DFT results

formula, space group, case, expt., functional, theoretical widest gap near the Fermi level [eV], theoretical gap between filled and empty levels [eV]
HfS₃ (hafnium trisulphide), -, "point defect As_S (4-fold site) in a sheet, 8.33% As doping", -, HSE06, 0.520, 0.000
Ga2AlSb3, C2221, "Mg substituting for Ga (site 1 of 2), 6.25% Mg", -, PBEsol+D3(BJ), 0.500, 0.000
ordered ZnS₀.₅Se₀.₅, P-4m2, "point defect Sb_Se, +3% biaxial strain in the (001) plane, 1/8 doping", -, r2SCAN, 1.448, 0.000
Bi₂O₂Se (bismuth oxyselenide), I4/mmm, -, -, HSE06, 1.151, 1.151
YNbO₄ (yttrium orthoniobate), P2₁, -, YNbO4 (C2/c): optical gap 4.4 eV (luminescence excitation spectrum), LDA, 2.802, 2.802
AgO₄I, I-42m, -, "AgO4I (I41/a): optical gap 1.69 eV (powder, direct, UV-vis diffuse reflectance)", PBE+D3(BJ), 1.733, 0.101
Pb₃S₂Se, P-3m1, "point defect S_Se[0], 36-atom supercell", -, PBE, 0.283, 0.283
ordered CuIn₀.₅Al₀.₅O₂, P-3m1, -, -, HSE06+D3(BJ), 1.997, 1.997
SiC (carborundum), Imm2, "(110) biaxial strain, ε∥ = -3%", "unstrained SiC (phase not stated): band gap 2.3 eV (298 K, one of two polymorphs)", GFN1-xTB (tight binding), 1.180, 1.180
rock-salt magnesium monosulfide, Fm-3m, -, -, HSE06, 3.798, 3.798
gamma-Ge3N4, Fd-3m, -, -, r2SCANh, 3.360, 3.360
SnSb₂Te₄, -, "point defect Vac_Sn[0] in a sheet, 28-atom supercell", -, PBEsol, 0.506, 0.000